Calculated properties

Task: estimate the r2SCAN+rVV10 result for a surface Co atom (bonded to 9 Co, and to C of the adsorbate; 0.2 Å above the adsorbate-free surface's top heavy atom; one of 2 alike) beside reacted W(CO)6 (split into C5O5W (on Co) and CO (on Co)) on bare Co(0001) (coverage 1.19 per nm²) (remark: other products may be lower).
Answer: Co-Co bond length (min) 2.46 angstrom, max. Co-Co bond distance 2.57 angstrom and substrate–adsorbate bond distance d(Co–C) 2.00 angstrom